DFT results

Hf2Pt2S3Se5 (Cm), sheet, 1 layer by sX-LDA (remark: doubtful) → ionization potential (IP) 6.11 eV
rhombohedral Al4C3, germanium-on-carbon substitution (Ge_C) (5-fold site), 1 of 27 replaced by DFT (LDA) (remark: doubtful: it includes the strain energy of another functional's geometry) → ΔE_sub 4.11 eV
Sr3GeO (Imma, no. 74) by OFR2 → formation enthalpy -1.50 eV/atom
CuTiGe (P6_3mc, no. 186) by DFT-r2SCAN → cell volume per atom 14.3 Å³/atom
AlSCl (P21/m), Zn substituting for Al, 1 in 8 by mTASK → cell spin magnetic moment 0.998 Bohr magnetons, highest spin moment of any atom 0.404 Bohr magnetons
Ta2VO6 (P-31m, no. 162), (11-20) slab, t_film = 5.2 Å by DFT-PBEsol → net magnetic moment μ 0.33 Bohr magnetons per atom
K2AuBr4 (P4/mmm, no. 123), neutral missing gold atom (v_Au), vs. pure elements, 28 atoms/cell by r²SCAN+D3(BJ) → formation energy 0.36 eV
ordered Cd0.4Hg0.4Zn0.2Se0.4S0.6 (Cm, no. 8) by DFT-PBEsol → ΔE_mix vs. Cm Cd2Hg2ZnS5 and Cm Cd2Hg2ZnSe5 -0.829 meV atom⁻¹
Y2PtAl (P4/mmm, no. 123), (110) slab, t_film = 12.5 Å by DFT-HSE06 → N(E) within ~0.2 eV of EF 0.510 states/eV per atom
La2NiAl4Ge2 (I4/mmm, no. 139), calcium-on-lanthanum substitution (Ca_La), 1 of 8 replaced by WC (remark: doubtful: it includes the strain energy of another functional's geometry) → ΔE_sub 0.35 eV
LaAgGa2Al (I-4m2, no. 119) by SG4 → formation enthalpy -0.56 eV/atom
BaVSn2F8 (P-1, no. 2) by DFT-PBEsol → cell volume per atom 15.9 Å³/atom
Ba2Mg2PbGe (Imma, no. 74) by optB88-vdW → cell volume per atom 31.6 Å³/atom
FeIr2Pt (I-4m2), (100) surface, 5.7 Å film by BLYP → vacuum work function 4.73 eV
Ti3Ni4Si4 (C2/m), neutral Si vacancy (9-fold site), 33-atom cell by DFT-PBEsol → calculated HOMO-LUMO energy gap ΔEHL 0.000 eV
In5Al2PAs6 (I-4m2, no. 119), neutral indium-on-arsenic antisite defect (In_As) (site 1 of 3), vs. pure elements, 28 atoms/cell by PET-OMat-S (machine-learned potential) → formation energy 2.39 eV
HfRuPtSi2 (I-4m2, no. 119), copper-on-platinum substitution (Cu_Pt), 1 of 5 replaced by PET-OMat-S (machine-learned potential) → ΔE_sub 1.43 eV
BaSi2 (C2/m, no. 12), germanium-on-silicon substitution (Ge_Si) (site 2 of 2), 1 of 16 replaced by optPBE-vdW (remark: doubtful: it includes the strain energy of another functional's geometry) → ΔE_sub -0.19 eV
K2NiPbN6O12 (Fm-3) by vdW-DF-cx → highest spin moment of any atom 1.343 Bohr magnetons
Ga2AlAsTe3 (Cm), (010) surface, 4.1 Å film by DFT-HSE06 → mean NN distance 2.462 Å, film thickness (nucleus to nucleus) 3.328 Å, min. internuclear distance 2.400 Å
FeNi14Si (P4/mmm, no. 123), neutral hydrogen at an interstitial site (H_i), 32 atoms per supercell by DFT-r2SCAN → maximum change in position of a host atom 0.044 Å
CaLa2O2 (I4/mmm, no. 139) by DFT (LDA) → formation enthalpy -2.34 eV/atom
MgMnSi (P4/nmm, no. 129), (100) slab, t_film = 3.8 Å by BEEF-vdW → vacuum work function 4.33 eV
ordered Ba0.5Sr0.5Ge (Pmc2_1, no. 26), neutral missing barium atom (v_Ba), vs. pure elements, 32 atoms/cell by DFT-r2SCAN → formation energy 2.12 eV
CrPt4Cu3 (C2/m, no. 12), gold-on-copper substitution (Au_Cu) (next to 4 Cr and 8 Pt), 1 of 12 replaced by MACE-MPA-0 (machine-learned potential) → ΔE_sub 0.74 eV
V2Co2Zn (P4/mbm, no. 127) by DFT-PBEsol → formation enthalpy -0.13 eV/atom
RbNa2TaSe4 (I-42m), As substituting for Se, 1 in 16 by PET-OMat-S+D3(BJ) (machine-learned potential) → ΔE_sub 2.32 eV
chalcopyrite AgGaS2 (I-42d), Ge substituting for Ag, 1 in 8 by DFT-r2SCAN → calculated max. energy gap near EF 1.168 eV, calculated HOMO-LUMO energy gap ΔEHL 0.000 eV; vs observed: undoped AgGaS2 (chalcopyrite, I-42d): band gap = 2.73 eV (300 K)
Ta2Nb2CrN5 (I4mm, no. 107), (110) slab, t_film = 6.5 Å by DFT-r2SCAN (remark: not the ground state; doubtful: the cell's symmetry or starting geometry may have kept it from a lower structure) → min. internuclear distance 1.951 Å
Mg3BN3 (P6_3/m, no. 176), neutral boron interstitial (B_i), 28 atoms per supercell by DD-PBE0 → calculated max. energy gap near EF 1.294 eV, calculated HOMO-LUMO energy gap ΔEHL 1.294 eV, cell spin magnetic moment 1 Bohr magnetons, highest spin moment of any atom 0.284 Bohr magnetons
AgGa3Al (P6_3mc, no. 186), neutral missing silver atom (v_Ag), vs. pure elements, 40 atoms/cell by DFT-HSE06 (remark: doubtful: it includes the strain energy of another functional's geometry) → formation energy 0.36 eV
RuPt (R-3m, no. 166), (10-11) slab, t_film = 4.7 Å by DFT-r2SCAN → calculated bandgap 0.00 eV